Computed values

Ag5MnBr12 (space group C2/m) by r2SCAN+rVV10 => resistivity–mean free path product along the worst axis 86.0 ×10⁻¹⁶ Ω m², spin polarization P of the electric current 88 %
HfZr₂N (space group Immm) by r2SCAN (remark: metallic, and in good metals electrons carry most of the heat) => electron thermal conductivity ke at 300 K (WF law) 24 W/mK, ratio of bulk to shear moduli (K/G) 2.45, P-wave velocity VP 5.16 km s⁻¹, shear wave velocity 2.65 km s⁻¹, average sound velocity 2.97 km s⁻¹, Debye characteristic temperature 337 K, κL,min 0.84 W/mK
BaFeBP₂O₉ (space group P-1) by r2SCAN+U => rate of change of the band gap with pressure 9.5 meV/GPa, theoretical band gap volume deformation potential -0.88 eV, theoretical direct band gap deformation potential ∂Eg,dir/∂ln V -0.96 eV, logarithmic derivative of the magnetic moment with respect to volume 0.02, bulk modulus B 91.9 GPa
KC4O3SF9 (space group P-1) by r2SCAN => Eg (r2SCAN, no SOC) 6.32 eV